{"formula": "rhombohedral ZnInPS", "sg": "R3m", "case": "P-site vacancy", "xc": "DD-RSH-CAM", "remark": "further charges may be stable", "E(3+/+) - E_VBM [eV]": 0.02, "E_CBM - E(3+/+) [eV]": 1.94, "E(+/0) - E_VBM [eV]": 1.14, "E_CBM - E(+/0) [eV]": 0.81, "E(0/−) - E_VBM [eV]": 1.54, "E_CBM - E(0/−) [eV]": 0.42}
{"formula": "Rh2O3(II)-type Ga2O3", "case": "F-for-O substitution, site 4c at 0 0.95 0.25", "xc": "DD-RSH-CAM", "E(+/0) - E_VBM [eV]": 5.43, "E_CBM - E(+/0) [eV]": 0.01}
{"formula": "Al4SbAs3", "sg": "P-43m", "case": "C on Sb's site", "xc": "HSE", "E(0/−) - E_VBM [eV]": 0.08, "E_CBM - E(0/−) [eV]": 1.28}
{"formula": "Cd4Te3Se", "sg": "Pmm2", "case": "N on Se's site", "xc": "r²SCAN+rVV10 with HSE06 band edges", "E(0/−) - E_VBM [eV]": 0.04, "E_CBM - E(0/−) [eV]": 1.35}
{"formula": "pyrite-type MgSe2", "case": "I-for-Se substitution", "xc": "r²SCAN with HSE06 band edges", "E(+/0) - E_VBM [eV]": 0.94, "E_CBM - E(+/0) [eV]": 1.70, "E(0/−) - E_VBM [eV]": 1.66, "E_CBM - E(0/−) [eV]": 0.97}
{"formula": "hexagonal Y2O2S", "sg": "P-3m1", "case": "Mg on Y's site", "xc": "DD-RSH-CAM", "remark": "further charges may be stable", "E(0/−) - E_VBM [eV]": 0.66, "E_CBM - E(0/−) [eV]": 4.22}
{"formula": "HgCdSeS", "sg": "R3m", "case": "Li on Hg's site", "xc": "DD-RSH-CAM", "E(0/−) - E_VBM [eV]": 0.03, "E_CBM - E(0/−) [eV]": 0.88}
{"formula": "3R-WSe2", "case": "Ta-for-W substitution", "xc": "DD-RSH-CAM", "E(0/−) - E_VBM [eV]": 0.09, "E_CBM - E(0/−) [eV]": 1.45}